Computed values

Crystal; Space group; Case; Theory; Mean transverse strain [%]
Cu4TiTe4; I-42m; -0.75% uniaxial strain along [110]; r²SCAN; 0.190
Ag2InSnSb2; R3m; -1.5% uniaxial strain along [0001]; r²SCAN; 0.556
ScGaN2; R-3m; -2% uniaxial strain along [0001]; r²SCAN; 0.369
Cd5S3Te2; I-4m2; -2.25% uniaxial strain along [001]; HSE; 0.894
Cd5SSeTe3; R3m; +1.6% uniaxial strain along [0001]; HSE; -0.462
1T-HfS2; P-3m1; +2.4% uniaxial strain along [1-100]; r²SCAN+D3(BJ); -0.425
Al2PAs; P3m1; -1.5% [0001] uniaxial strain; r²SCAN; 0.289
Zn3CdSe3Te; P3m1; +1.5% [11-20] uniaxial strain; r²SCAN; -0.443